DFT results

r2SCAN predicts that Nb3WIr2Pt6 [Amm2] has a B_0 of 286 GPa.

r2SCAN predicts that ZrAl23GdSi5O48 [Pm] has a B_0 of 190 GPa.

r2SCAN gives Ta2TlS4 [Pmc2_1] a B_0 of 58 GPa.

r2SCAN predicts that In3Pr7O2 [Cmmm] has a B_0 of 66 GPa.

r2SCAN predicts that HfZnO3 [R3c] has a B_0 of 184 GPa.

r2SCAN predicts that TaHfC2 [I4_1/amd] has a B_0 of 294 GPa.

r2SCAN predicts that Bi2Ti2O7 [Fd-3m] has a B_0 of 190 GPa.

r2SCAN predicts that ScLu3O6 [R-3] has a B_0 of 169 GPa.

r2SCAN predicts that Ti3RhSe6 [R-3] has a B_0 of 73 GPa.

r2SCAN gives V2Ti3Si3 [P6_3/mcm] a B_0 of 161 GPa.

r2SCAN+rVV10 predicts that Mo6MgSrS8 [P1] has a B_0 of 73 GPa.

r2SCAN gives Na2P [P-6m2] a B_0 of 27 GPa.

r2SCAN gives GdBaB3C3F [Cmce] a B_0 of 138 GPa.

r2SCAN gives Al3Co4Fe [Im-3m] a B_0 of 202 GPa.

r2SCAN predicts that ZrCo2Be2 [C2/m] has a B_0 of 140 GPa.

r2SCAN+U predicts that V3Ca5O13 [P-1] has a B_0 of 78 GPa.

r2SCAN predicts that Hf5B6 [Cmmm] has a B_0 of 215 GPa.

r2SCAN+rVV10 predicts that Ti2Tc2O11 [R-3m] has a B_0 of 44 GPa.

r2SCAN predicts that Ti10O19 [P-1] has a B_0 of 207 GPa.

r2SCAN gives Os7Re2Ti8Si2 [I4/mmm] a B_0 of 263 GPa.

r2SCAN predicts that Mo2HfO6 [P2_1/c] has a B_0 of 261 GPa.

r2SCAN predicts that Ga2Ge2O7 [C2/c] has a B_0 of 105 GPa.

r2SCAN predicts that Ba3SrTh4O12 [R3c] has a B_0 of 112 GPa.

r2SCAN gives Sn3Ca2O8 [C2/m] a B_0 of 122 GPa.

r2SCAN gives Hg2Ca [P6/mmm] a B_0 of 46 GPa.

r2SCAN+rVV10 gives GaMgBaLiSiN4 [I-4] a B_0 of 119 GPa.

r2SCAN+rVV10 predicts that Na2TaNbTe4 [P-6m2] has a B_0 of 54 GPa.

r2SCAN+rVV10 predicts that BeSnN2 [Pna21] has a B_0 of 172 GPa.

r2SCAN gives Sc5AsS6 [P-1] a B_0 of 66 GPa.

r2SCAN+rVV10 predicts that Al3SbAs2 [Imm2] has a B_0 of 70 GPa.

r2SCAN gives PdAsP [P213] a B_0 of 136 GPa.

r2SCAN gives Zr5PdSn3 [P63/mcm] a B_0 of 119 GPa.